Computed values

- clean copper (111) surface, reaction AlH3(NMe3) → AlH3* + NMe3* (AlH3(NMe3) = trihydrido(trimethylamine)aluminium) at a full inhibitor layer of butanethiol (bound by BuSH → C4H9S* + ½ H2; 6.1 per nm²), less one molecule per cell,, 1.48 nm² cell: r2SCAN+rVV10 reacting Al-N distance at the transition state 3.11 Å, reacting Al-Cu distance at the transition state 2.57 Å, reacting N-Cu distance at the transition state 5.05 Å